Calculated properties

r2SCAN gives As3 S2 Sc6 Te1 [C2/m, #12] a volume-normalized absorption cross section of a small nanosphere in water (400–700 nm) of 13 μm²/μm³ and a volume-normalized absorption cross section of a small nanosphere in water (700–1350 nm) of 16 μm²/μm³.

r2SCAN predicts that Ag1 Ca4 In3 [P4/mmm, #123] has a volume-normalized absorption cross section of a small nanosphere in water (400–700 nm) of 30 μm²/μm³ and a volume-normalized absorption cross section of a small nanosphere in water (700–1350 nm) of 5.7 μm²/μm³.

r2SCAN predicts that Nb1 Pt1 Ta6 [Amm2, #38] has a volume-normalized absorption cross section of a small nanosphere in water (400–700 nm) of 14 μm²/μm³ and a volume-normalized absorption cross section of a small nanosphere in water (700–1350 nm) of 3.0 μm²/μm³.

r2SCAN+rVV10 gives Cu1 Ge1 Se3 [P21/m, #11] a volume-normalized absorption cross section of a small nanosphere in water (400–700 nm) of 13 μm²/μm³ and a volume-normalized absorption cross section of a small nanosphere in water (700–1350 nm) of 6.9 μm²/μm³.

r2SCAN+rVV10 predicts that Ta2 Te1 [P4/nmm, #129] has a volume-normalized absorption cross section of a small nanosphere in water (400–700 nm) of 12 μm²/μm³ and a volume-normalized absorption cross section of a small nanosphere in water (700–1350 nm) of 4.6 μm²/μm³.

r2SCAN predicts that Al1 Cu1 Ni1 [Pnma, #62] has a volume-normalized absorption cross section of a small nanosphere in water (400–700 nm) of 22 μm²/μm³ and a volume-normalized absorption cross section of a small nanosphere in water (700–1350 nm) of 4.8 μm²/μm³.

r2SCAN predicts that As2 Pd4 Sn2 Sr3 [P-3m1, #164] has a volume-normalized absorption cross section of a small nanosphere in water (400–700 nm) of 24 μm²/μm³ and a volume-normalized absorption cross section of a small nanosphere in water (700–1350 nm) of 7.6 μm²/μm³.

r2SCAN predicts that Ga12 Sc1 Y3 [P4/mmm, #123] has a volume-normalized absorption cross section of a small nanosphere in water (400–700 nm) of 9.8 μm²/μm³ and a volume-normalized absorption cross section of a small nanosphere in water (700–1350 nm) of 3.7 μm²/μm³.

r2SCAN predicts that NiAl (nickel monoaluminide) [P213, #198] has a volume-normalized absorption cross section of a small nanosphere in water (400–700 nm) of 13 μm²/μm³ and a volume-normalized absorption cross section of a small nanosphere in water (700–1350 nm) of 5.3 μm²/μm³.

r2SCAN+rVV10 gives Bi1 Ga1 Sn2 [P4/mmm, #123] a volume-normalized absorption cross section of a small nanosphere in water (400–700 nm) of 6.3 μm²/μm³ and a volume-normalized absorption cross section of a small nanosphere in water (700–1350 nm) of 1.4 μm²/μm³.

r2SCAN predicts that Ca1 In2 Mg4 [P42/mnm, #136] has a volume-normalized absorption cross section of a small nanosphere in water (400–700 nm) of 13 μm²/μm³ and a volume-normalized absorption cross section of a small nanosphere in water (700–1350 nm) of 3.3 μm²/μm³.

r2SCAN predicts that Ge2 Ni2 Sr1 [I4/mmm, #139] has a volume-normalized absorption cross section of a small nanosphere in water (400–700 nm) of 22 μm²/μm³ and a volume-normalized absorption cross section of a small nanosphere in water (700–1350 nm) of 11 μm²/μm³.

r2SCAN predicts that Ni2 Sc3 Si4 [C2/m, #12] has a volume-normalized absorption cross section of a small nanosphere in water (400–700 nm) of 15 μm²/μm³ and a volume-normalized absorption cross section of a small nanosphere in water (700–1350 nm) of 5.7 μm²/μm³.

r2SCAN predicts that NiIr8 [I4/mmm] has a volume-normalized absorption cross section of a small nanosphere in water (400–700 nm) of 7.3 μm²/μm³ and a volume-normalized absorption cross section of a small nanosphere in water (700–1350 nm) of 1.8 μm²/μm³.

r2SCAN gives YMg4Zn [Pmma] a volume-normalized absorption cross section of a small nanosphere in water (400–700 nm) of 14 μm²/μm³ and a volume-normalized absorption cross section of a small nanosphere in water (700–1350 nm) of 3.2 μm²/μm³.

r2SCAN gives B1 P2 Zr6 [P-62m, #189] a volume-normalized absorption cross section of a small nanosphere in water (400–700 nm) of 15 μm²/μm³ and a volume-normalized absorption cross section of a small nanosphere in water (700–1350 nm) of 3.3 μm²/μm³.